Computed values

According to a mean-field microkinetic model on rev-vdW-DF2 (worse than guessing on published processes), (CH3)2NNH2-based thermal ALD of ruthenium from [Ru(acac)2(CO)2] on Ru(0001) (doses: 10 Pa for 2 s then 100 Pa for 10 s, with 5 s purges, acac: acetylacetonate) (remark: this model missed its lab check; the model has no sink for the precursor's carbon, so any that stays limits growth; self-limited growth, with solid C favoured) has a net Ru growth per cycle (400 °C) of 0.74 atoms/nm².